DFT results

According to r²SCAN, InLaSr₂Te₄ (P2/m, #10) has a calculated band gap of 0.28 eV.
According to PET-OMAD-S (machine-learned potential), Nb2Al (I4/mmm) has a shear modulus (Hill average) of 45.32 GPa, a Young's modulus (Hill average) of 122.4 GPa, an elastic constant C11 of 185.1 GPa, an elastic constant C12 of 147.4 GPa, an elastic constant C13 of 91.81 GPa and an elastic constant C33 of 196.6 GPa.
At the HSE06 level, PbSr₄Se₅ (I4/mmm, #139) (on the lattice of Sr4PbS5) shows a calculated smallest direct gap of 1.567 eV.
At the MVS level, In₂PdLaSi (I4mm, #107) (+1.8% shear strain between [001] and [100]) shows a density of states within about 0.2 eV of the Fermi level of 0.272 states/eV per atom.
According to PBEsol, MnPd5Bi (P4/mmm) (spins up-up-down) (remark: doubtful) has an energy relative to the parallel start of 40.39 meV per Mn atom.
According to HSE06, SnHg₅STeSe₄ (Cm, #8) has a calculated band gap of 0.00 eV.
At the LAK level, PbSrK₂Ge₂O₇ (P3, #143) shows a median energy of the optical transitions of 8.441 eV.
According to DD-r2SCANH, Ba2AlNbO6 (Fm-3m) has a calculated smallest direct gap of 5.208 eV.